1. strontium lutetium bismuth oxide Sr<sub>2</sub>LuBiO<sub>6</sub> (#12): SOGGA computed widest gap near the Fermi level 1.909 eV, computed gap between filled and empty levels 1.909 eV
2. nickel zinc oxide Ni<sub>4</sub>ZnO<sub>5</sub> (#12): HSE06 (remark: not the ground state) computed widest gap near the Fermi level 3.362 eV, computed gap between filled and empty levels 3.362 eV, largest spin moment on one atom 1.735 μB
3. SnSi7C8 (C2), Ge substituting for C (site 1 of 4), 1 in 24: AM05 computed widest gap near the Fermi level 0.796 eV, computed gap between filled and empty levels 0.796 eV
4. RhTe<sub>6</sub>Cl<sub>3</sub> (#167), S<sub>Cl</sub>, 1 in every 12 substituted: DD-RSH-CAM computed widest gap near the Fermi level 1.308 eV, largest spin moment on one atom 0.069 μB
5. zircon gadolinium orthovanadate, Si<sub>O</sub>, x_Si = 4.17%: r²SCAN computed widest gap near the Fermi level 1.791 eV, computed gap between filled and empty levels 0.192 eV
6. indium gallium aluminum nitride In<sub>4</sub>GaAlN<sub>6</sub> (#143), v<sub>In</sub><sup>×</sup> (site 1 of 2), supercell size: 36 atoms: DD-PBE0 computed widest gap near the Fermi level 0.723 eV, computed gap between filled and empty levels 0.723 eV, net spin moment of the cell 3 μB, largest spin moment on one atom 0.651 μB
7. GaIn<sub>5</sub>P<sub>5</sub>As (#8), Si<sub>In</sub> (site 1 of 5), 1 in every 15 substituted: HSE06 computed widest gap near the Fermi level 1.243 eV, computed gap between filled and empty levels 0.000 eV
8. barium iron fluoride BaFe<sub>2</sub>F<sub>8</sub> (#5), v<sub>Fe</sub><sup>×</sup>, supercell size: 33 atoms: r²SCAN (remark: doubtful: the cell isn't fully relaxed) computed widest gap near the Fermi level 0.696 eV, computed gap between filled and empty levels 0.624 eV